DFT results

RuP<sub>3</sub> (space group P-1), temp. 600 K / r²SCAN / lattice thermal conductivity (a) 16 W/(m K) / lattice thermal conductivity (b) 15 W/(m K) / lattice thermal conductivity (c) 14 W/(m K)
Al<sub>10</sub>ZnO<sub>16</sub> (space group R3m), temp. 600 K / r²SCAN / lattice thermal conductivity (a) 10 W/(m K) / lattice thermal conductivity (b) 10 W/(m K) / lattice thermal conductivity (c) 9.4 W/(m K)
CaWO4 (space group I41/a), at 600 K / r²SCAN / lattice thermal conductivity 1.7 W/(m K) / isotopically pure lattice thermal conductivity 1.7 W/(m K) / lattice thermal conductivity in 100 nm grains 1.6 W/(m K) / lattice thermal diffusivity 0.58 mm²/s / isochoric heat capacity 2.91 MJ/(m³ K) / heat capacity weighted anharmonic linewidth percent of frequency 5.6
InYBa<sub>2</sub>S<sub>5</sub> (space group Cmc2<sub>1</sub>), temp. 300 K / r²SCAN+rVV10 / lattice thermal conductivity (a) 3.8 W/(m K) / lattice thermal conductivity (b) 1.1 W/(m K) / lattice thermal conductivity (c) 1.7 W/(m K)
Ba2MgIrO6 (space group Fm-3m), at 600 K / r²SCAN / lattice thermal conductivity 3.9 W/(m K) / isotopically pure lattice thermal conductivity 3.9 W/(m K) / lattice thermal conductivity in 100 nm grains 3.0 W/(m K) / lattice thermal diffusivity 1.3 mm²/s / isochoric heat capacity 2.95 MJ/(m³ K) / heat capacity weighted anharmonic linewidth percent of frequency 3.8
KCrV2O7 (space group P2/c), at 300 K / r²SCAN+U / lattice thermal conductivity 4.0 W/(m K) / isotopically pure lattice thermal conductivity 4.0 W/(m K) / lattice thermal conductivity in 100 nm grains 3.2 W/(m K) / lattice thermal diffusivity 1.6 mm²/s / isochoric heat capacity 2.52 MJ/(m³ K) / heat capacity weighted anharmonic linewidth percent of frequency 1.8
Au<sub>3</sub>AsS<sub>3</sub> (space group R3c), temp. 300 K / r²SCAN / lattice thermal conductivity 0.93 W/(m K) / isotopically pure lattice thermal conductivity 0.94 W/(m K) / lattice thermal conductivity in 100 nm grains 0.76 W/(m K) / lattice thermal diffusivity 0.55 mm²/s / isochoric heat capacity 1.71 MJ/(m³ K) / heat capacity weighted anharmonic linewidth percent of frequency 1.4
Ba2GeS3F2 (space group Pnma), at 300 K / r²SCAN / lattice thermal conductivity 2.8 W/(m K) / isotopically pure lattice thermal conductivity 2.8 W/(m K) / lattice thermal conductivity in 100 nm grains 1.8 W/(m K) / lattice thermal diffusivity 1.7 mm²/s / isochoric heat capacity 1.65 MJ/(m³ K) / heat capacity weighted anharmonic linewidth percent of frequency 1.9
ZnMgS<sub>2</sub> (space group P3m1), temp. 300 K / r²SCAN / lattice thermal conductivity 17 W/(m K) / isotopically pure lattice thermal conductivity 18 W/(m K) / lattice thermal conductivity in 100 nm grains 8.3 W/(m K) / lattice thermal diffusivity 10 mm²/s / isochoric heat capacity 1.74 MJ/(m³ K) / heat capacity weighted anharmonic linewidth percent of frequency 1.1
baddeleyite-type NbON (space group P2<sub>1</sub>/c), temp. 600 K / r²SCAN / lattice thermal conductivity (a) 8.8 W/(m K) / lattice thermal conductivity (b) 9.5 W/(m K) / lattice thermal conductivity (c) 9.1 W/(m K)
Cr<sub>4</sub>SrSe<sub>8</sub> (space group R-3m), temp. 300 K / r²SCAN+rVV10 (remark: metallic, and in good metals electrons carry most of the heat; the lattice part leaves out scattering by electrons, so may be too high) / lattice thermal conductivity 2.6 W/(m K) / isotopically pure lattice thermal conductivity 2.6 W/(m K) / lattice thermal conductivity in 100 nm grains 1.8 W/(m K) / lattice thermal diffusivity 1.6 mm²/s / isochoric heat capacity 1.58 MJ/(m³ K) / heat capacity weighted anharmonic linewidth percent of frequency 1.8
ZnCdSe<sub>2</sub> (space group P3m1), temp. 300 K / r²SCAN+rVV10 / lattice thermal conductivity 5.3 W/(m K) / isotopically pure lattice thermal conductivity 5.4 W/(m K) / lattice thermal conductivity in 100 nm grains 3.1 W/(m K) / lattice thermal diffusivity 3.4 mm²/s / isochoric heat capacity 1.57 MJ/(m³ K) / heat capacity weighted anharmonic linewidth percent of frequency 2.1